Task: estimate the r²SCAN+rVV10 result for BaLa$_{5}$Se$_{6}$ in C2/m.
Answer: resistivity times mean free path along worst axis 18.8 ×10⁻¹⁶ Ω m²

Task: estimate the DFT-r2SCAN result for Pd$_{14}$AuAl in Amm2.
Answer: resistivity times mean free path along worst axis 16.0 ×10⁻¹⁶ Ω m² and spin polarisation of current 15 %